According to r²SCAN+rVV10, SiH2 on freestanding 1L-MoS2 (0.72 intact molecules per nm²) (remark: not checked against measurements) has an adsorption energy (negative if bound) of -1.22 eV. At the r²SCAN+rVV10 level, AlEt2Cl adsorbed on hydroxylated α-Al2O3(0001), with 15.3 bridging OH per nm² (0.73 intact molecules per nm²) (remark: not checked against measurements; counts from the monomer, though the vapour can be largely dimers) shows an adsorption energy (negative if bound) of -2.05 eV. At the optB88-vdW//rev-vdW-DF2 level, SiF2 adsorbed on Si-terminated NbSi2(10-12) (remark: the same calculation in rev-vdW-DF2 missed its lab check) shows an adsorption energy E_ads (negative = bound) of -1.76 eV and a reaction energy to form it from the gases HF, SiH4 and H2 of -2.95 eV. At the ωB97M-V//r²SCAN+rVV10 level, Si(OEt)4 adsorbed on hydroxylated wurtzite ZnO(10-10), with 3.0 terminal OH, 3.0 bridging OH and 3.0 H2O per nm² (coverage 0.75 per nm², intact) (remark: not checked against measurements) shows an adsorption energy (negative if bound) of -1.00 eV. At the RPBE//rev-vdW-DF2 level, Ni(EtCp)2 adsorbed on Ni/Si-terminated NiSi(111) precovered with 2.6 Si per nm² (1.54 nm² cell) (remark: the same calculation in rev-vdW-DF2 missed its lab check on clean surfaces) shows an adsorption energy E_ads (negative = bound) of -0.34 eV and a coverage-induced change in adsorption energy from the clean surface (positive if weaker) of 0.25 eV. According to optB88-vdW//rev-vdW-DF2, MoO2Cl(ads) on Mo(111) (remark: the same calculation in rev-vdW-DF2 missed its lab check) has an adsorption energy E_ads (negative = bound) of -6.85 eV and an energy of formation from Mo(s), HCl(g), H2O(g) and H2(g) of -5.39 eV. According to HSE06-D3//r²SCAN+rVV10, CH3 adsorbed on H-terminated Si(100)-(2×1) with one H per dimer atom (0.85 intact molecules per nm²) (remark: not checked against measurements; at best metastable, as a reacted form is lower in r2SCAN+rVV10; a bond of the surface opens) has an adsorption energy (negative if bound) of -1.16 eV. According to r²SCAN+rVV10//rev-vdW-DF2, SiH4 adsorbed on Si-terminated TiSi(210) (axes b < c < a) (remark: the same calculation in rev-vdW-DF2 missed its lab check) has an adsorption energy E_ads (negative = bound) of -1.20 eV. According to rev-vdW-DF2//r²SCAN+rVV10, B2H6 adsorbed on freestanding graphene (0.77 intact molecules per nm²) (remark: not checked against measurements) has an adsorption energy (negative if bound) of -0.25 eV. According to vdW-DF2, SiMe3(OEt) adsorbed on bare Cu(111) (0.67 intact molecules per nm²) (remark: the same calculation in r2SCAN+rVV10 missed its lab check) has an adsorption energy (negative if bound) of -0.51 eV. At the r²SCAN+rVV10 level, HBr on a β-Si3N4(0001) substrate with OH and NH areal densities of 6.0 and 6.0 nm⁻², respectively (0.67 intact molecules per nm²) (remark: not checked against measurements; the surface is metastable, as it has a lower form) shows an adsorption energy (negative if bound) of -0.33 eV. At the RPA@PBEsol//r²SCAN+rVV10 level, NH3 on bare tetragonal rutile TiO2(110) (0.87 intact molecules per nm²) (remark: depends on the slab's thickness) shows an adsorption energy (negative if bound) of -1.30 eV.